corundum (alumina), nearest-neighbor C_O–Hf_Al pair, charge 0, spin 1/2, about C1 symmetry, nucleus: Al with 5 O at 1.87 to 2.06 Å and 1 C at 1.91 Å, 1.91 Å from the atom with the most spin by PBEsol on HSE06 geometries → ²⁷Al nuclear quadrupole coupling constant (NQCC) -12.9 MHz, spin-up minus spin-down electron count in the atom's Voronoi cell 0.006 electrons
2H-aluminum nitride, nearest-neighbor B_Al–Zr_Al pair, charge -1, spin 1, about Cs symmetry, nucleus: Al with 4 N at 1.90 to 1.91 Å, 2.97 Å from the atom with the most spin, mean of 2 alike by DD-PBE0 on HSE06 geometries (remark: sensitive to the k-mesh) → ²⁷Al nuclear quadrupole coupling constant (NQCC) 3.92 MHz, spin-up minus spin-down electron count in the atom's Voronoi cell 0.112 electrons